First-principles data

With r2SCAN, we obtain for MgIr2Ga3 (space group Cmmm) an average net Bader charge per Mg atom of 1.55 e, an average net Bader charge per Ir atom of -1.60 e and an average net Bader charge per Ga atom of 0.55 e. Calculations on La2SeS2 (space group P-3m1) with r2SCAN+rVV10 yield a dE_g/dP of 5.1 meV/GPa, a computed volume deformation potential of the band gap a_V of -0.31 eV, a computed volume deformation potential of the minimum direct band gap of 1.86 eV and a modulus of hydrostatic compression of 60.4 GPa. Calculations on Hf2Sc (space group C2/c) with r2SCAN yield a Sc-site V_zz of 2.67 ×10²¹ V/m², an EFG asymmetry (Sc) of 0.19, an absolute value of eQV_zz/h at the scandium nucleus of 14.2 MHz, a highest nuclear quadrupole resonance frequency of scandium of 3.03 MHz, a Hf-site V_zz of 11.7 ×10²¹ V/m² and an EFG asymmetry (Hf) of 0.13. With r2SCAN, we obtain for Ru2BaKO8 (space group C2/m) a V/N of 18.5 Å³/atom. Calculations on ZnTi2C (space group P63/mmc) with r2SCAN (remark: metallic, and in good metals electrons carry most of the heat) yield an electron thermal conductivity k_e at 300 K (WF law) of 26 W/(m K), a Pugh's ratio B/G of 1.76, a longitudinal wave velocity of 6.66 km s⁻¹, a transverse wave speed c_T of 3.79 km s⁻¹, an average acoustic velocity of 4.21 km s⁻¹, a T_D of 524 K and a minimal lattice thermal conductivity (k_min) of 1.4 W/(m K). Calculations on ZrSc5Sb6 (space group C2/m) with r2SCAN+rVV10 yield a 5p-projected electron count per Sb site in the occupied bands of 4.0 and an occupied Sb 5p band centre relative to E_F of -2.91 eV. Calculations on TlBr3 (space group C2/m) with r2SCAN+rVV10 yield an effective electron mass at 13° to the ab-plane normal of 0.50 m₀, an effective electron mass at 13° to the a direction of 0.63 m₀ and an electron mass parallel to the b-axis of 0.82 m₀. Calculations on SnTiZrO6 (space group P42nm) with r2SCAN yield a dE_g/dP of 14.4 meV/GPa, a computed volume deformation potential of the band gap a_V of -3.06 eV, a computed volume deformation potential of the minimum direct band gap of -3.06 eV and a modulus of hydrostatic compression of 213 GPa. With r2SCAN, we obtain for Fe6MgGe6 (space group P6/mmm) an elastic stiffness C11 of 238 GPa, an elastic stiffness C12 of 71.9 GPa, an elastic stiffness C13 of 55.6 GPa, an elastic stiffness C33 of 303 GPa and an elastic stiffness C44 of 53.4 GPa. With r2SCAN, we obtain for the 119Sn Mössbauer spectrum of Sn3Ir2Hf3 (space group P-62m) a Sn Mössbauer shift δ (w.r.t. CaSnO3 or SnO2) of 1.78 mm/s, a quadrupole splitting (QS) at the Sn site of 0.80 mm/s, a Sn-site V_zz of -9.61 ×10²¹ V/m² and an EFG asymmetry (Sn) of 0.01. Calculations on Fe8Ta3Sc (space group R3m) with r2SCAN yield a bandgap calculated with spin–orbit coupling (SOC) of 0.00 eV. Calculations on Co8MnSc3 (space group R3m) with r2SCAN yield an average net Bader charge per Sc atom of 1.50 e, an average net Bader charge per Mn atom of 0.41 e and an average net Bader charge per Co atom of -0.61 e. With r2SCAN+U, we obtain for Mn3Co3Cu2O16 (space group Cm) an average QTAIM atomic volume of Cu of 7.9 Å^3, an average QTAIM atomic volume of Co of 6.6 Å^3, an average QTAIM atomic volume of Mn of 6.6 Å^3 and an average QTAIM atomic volume of O of 11.7 Å^3. With r2SCAN, we obtain for ScCu4Zn8 (space group I4/mmm) a d_NN(Cu–Cu) of 2.45 Å, a shortest Cu–Zn bond length of 2.48 Å and a shortest Sc–Zn bond length of 2.96 Å. Calculations on C11H8BrN3O3 (space group P21) with r2SCAN+rVV10 yield a V/N of 10.7 Å³/atom. Calculations on C24H16Cd2N18 (space group P-1) with HSE06 yield a computed E_gap of 2.70 eV.